DFT results

| crystal | space group | case | functional | remark | result |
|---|---|---|---|---|---|
| monoclinic ZrO2 | P21/c | Si on Zr's site, net spin 0 μB at charge 0 and 1 μB at charge -1, in a metastable form at charge -1 | HSE | such values missed their lab check | relaxation energy (charge 0, from the geometry of charge -1) 0.88 eV; Huang Rhys factor (charge 0, from the geometry of charge -1) 19; effective phonon energy (charge 0, along the 0/-1 configuration coordinate) 38 meV; effective phonon energy (charge -1, along the 0/-1 configuration coordinate) 36 meV |
| gaseous SiCl4 | - | name: silicon tetrachloride | binary-encounter-Bethe (BEB) theory on Hartree-Fock orbitals with an ωB97M-V threshold | - | peak total electron-impact ionization cross section 14.3 Å² |
| gaseous Fe(C6H6) | - | name: (benzene)iron | ωB97M-V//ωB97X-D3(BJ) | not checked against measurements; spin-contaminated | vertical ionization energy 5.91 eV; vertical electron affinity 0.15 eV |
| amorphous HfO2 with 6.7 OH per nm² | - | reaction O-H* + Hf(NEtMe)4 → O-Hf(NEtMe)3* + HNEtMe (Hf(NEtMe)4 = tetrakis(ethylmethylamido)hafnium) at a full inhibitor layer of (dimethylamino)trimethylsilane (bound by SiMe3(NMe2) + H* → SiC3H9* + C2H7N; 2.5 per nm²), less one molecule per cell,, 1.19 nm² cell, gas at 10 Pa | transition-state theory on HSE06-D3(BJ)//r2SCAN+rVV10 | not checked against measurements; one patch of a glass that a learned potential made; the top may be a constrained point on the way into the layer; with estimated vibrations | log10 of the reverse rate constant in s⁻¹ (250 °C) 3.6; log10 of the reaction probability per collision (250 °C) -6.0 |
| low quartz (silicon(IV) oxide) | - | pair made of substitutional Al on the Si site and substitutional F on the O site, charge +1, spin 1/2, about C1 symmetry, nucleus: F with 1 Si at 1.68 Å and 1 Al at 1.81 Å, part of the defect, 2.77 Å from the atom with the most spin | DD-PBE0 on HSE06 geometries | HSE06, which gave the structure, may spread the hole too far | isotropic ¹⁹F hyperfine coupling a -11.8 MHz; axial ¹⁹F hyperfine coupling b (A∥ = a + 2b) 1.48 MHz; net spin on the atom (in its Voronoi cell) -0.002 electrons |
| non-crystalline In–Ga–Zn oxide with [In]:[Ga]:[Zn] = 3:2:1 | - | In atom (with a share of the trapped electrons; neighbours O at 2.20, 2.22, 2.23, 2.41 and 2.61 Å; nearest metal Ga at 2.82 Å; 6.3 Å from the defect) at an O vacancy holding one H (charge -1; as H on metal; the missing O was bonded to 3 In and 1 Ga; nearest metals Ga at 2.0 Å, In at 2.3 Å, In at 2.3 Å, In at 2.8 Å and Zn at 3.5 Å) | r²SCAN | not checked against measurements; a learned potential made the glass; it may ionize in a larger cell; metals trap two of the electrons, and in HSE06 such forms are almost never as stable as charge +1; includes a lasting rearrangement of the glass; without the cell's charged background, about 0.2 eV higher per unit of positive charge; with the core hole its sign may differ | initial-state In 1s binding-energy shift (relative to its element's mean in the defect-free film) 0.01 eV; initial-state In 1s binding-energy shift (relative to the same atom without the defect) -0.13 eV |
| Ru(0001) surface reaction step RuOF4(s) + AlH3(s) → AlH3F(s) + RuOF3(s), with (s) denoting an adsorbed surface species | - | - | RPBE//rev-vdW-DF2 | this method puts whole depositions too far uphill | reaction energy (each species adsorbed separately) -2.56 eV |
| CaMgSi2O6 glass | - | reaction Si-O + H2O → Si-OH + H-O of one molecule with one Si-O bond, at one 1.62 Å bond picked as typical, with the attacked Si bonded to 4 O, and the leaving O to 1 Si and 2 Ca at angles of 94° and 108° to the bond, in the product | r2SCAN+rVV10 | a learned potential made the glass; other bonds change too | distance from the attacked Si to the leaving O 3.22 Å; distance from the attacked Si to the molecule's O 1.64 Å; distance from the molecule's O to the transferred H 2.69 Å; distance from the leaving O to the transferred H 0.97 Å |
| amorphous Ga-Zn-O with Ga:Zn = 1:2 | - | O atom (bonded to 1 Ga and 3 Zn at 1.87 to 2.14 Å), pristine, quenched model 1 | HSE06 on r2SCAN geometries | such values missed their lab check; a learned potential made the glass | quadrupole coupling C_Q of ¹⁷O 3.40 MHz |
| perovskite SrTiO3 with 4 Ca for Sr in 8 formula units | - | one quasi-random cell, (001) film clamped to the lattice of LaNiO3, space group Pm, pseudocubic axes a ≤ b, single domain at 0 K and fixed strain | DFT-LDA | the same calculation in r2SCAN+rVV10 missed its lab check; the perovskite cell's tilts and polarity may come from its cation order; for one orientation of the dopants; the cell is polar, so this may be a frozen ferroelectric's response; omits the quantum motion that keeps real SrTiO3 non-polar | mean static permittivity 73.3; static permittivity normal to the film 54.6; static permittivity along a 81.0; static permittivity along b 84.3; static permittivity along c 54.6 |
| elemental silicon | - | C interstitial defect, in the energetically most favorable arrangement on its migration route | HSE | the same calculation in r2SCAN missed its lab check | lowest principal value of the elastic dipole (positive if it expands the crystal) (charge 0) -5.0 eV; middle principal value of the elastic dipole (positive if it expands the crystal) (charge 0) 4.2 eV; highest principal value of the elastic dipole (positive if it expands the crystal) (charge 0) 15.0 eV |
| wz-AlN with Si and compensating vacancies on 6.25% and 2.08% of the cation lattice sites, respectively | - | film orientation (0001), +1% biaxial strain, Al44Si3N48 simulation cell, one quasi-random structure | r2SCAN+rVV10 | this method missed its lab check | optical permittivity perpendicular to c 4.23; optical permittivity along c 4.39 |
| WOI4 adsorbed on Si-terminated t-WSi2(112) | - | - | detailed balance with unit sticking on optB88-vdW//rev-vdW-DF2 | the same calculation in rev-vdW-DF2 missed its lab check on binding energies; the surface itself rearranges; some starts fell apart, so it may be short-lived | log10 of the desorption rate constant in s⁻¹ (200 °C) -19.6; log10 of the desorption rate constant in s⁻¹ (300 °C) -13.1; log10 of the desorption rate constant in s⁻¹ (400 °C) -8.5 |
| indium gallium zinc oxide | No. 10 | pair made of a vacant Ga site and a H interstitial defect, Ga and Zn ordered in rows, charge -1, spin 1/2, about C1 symmetry, nucleus: Zn with 4 O at 1.91 to 2.00 Å, 2.3 Å from the atom with the most spin | r2SCAN on HSE06 geometries | this charge is never the stable one | quadrupole coupling eQVzz/h of ⁶⁷Zn -15.1 MHz; net spin on the atom (in its Voronoi cell) 0.040 electrons |
| elementary step CH2C* + * → CHC* + H* on NiSi2(111) with Si termination | - | - | rev-vdW-DF2 | - | C-H distance in the transition state (breaking bond) 1.48 Å; magnitude of the transition state's imaginary frequency (rigid slab) 938 cm-1; net Bader charge on the adsorbate in the transition state -1.07 e; zero-point correction to the forward barrier -0.20 eV |
| the reaction SiH2N(CH3)2* → SiHN(CH3)2* + H* on Si/Ti-terminated C54-TiSi2(131) (axes a < b < c) | - | - | rev-vdW-DF2 | this method missed its lab check | activation barrier from the adsorbed reactant 0.81 eV |